DFT results

| formula | symmetry | case | method | remark | result |
|---|---|---|---|---|---|
| anatase TiO2 | I41/amd | interstitial Pt | DFT (r2SCAN) | - | distance from the Pt atom to its nearest neighbour, O (charge +5) 1.92 Å; distance from the Pt atom to its nearest neighbour, O (charge +4) 1.98 Å |
| Si on Hf's site in free-standing monolayer 1T-HfS2 | - | - | hybrid DFT (HSE06) | one charge is never the lowest in HSE06 (negative U); such values missed their lab check | transition level above valence band (+2/+1) 0.51 eV; transition level below conduction band (+2/+1) 1.67 eV; transition level relative to the vacuum level (+2/+1) -6.55 eV; transition level above valence band (+1/0) -0.03 eV; transition level below conduction band (+1/0) 2.22 eV; transition level relative to the vacuum level (+1/0) -7.09 eV |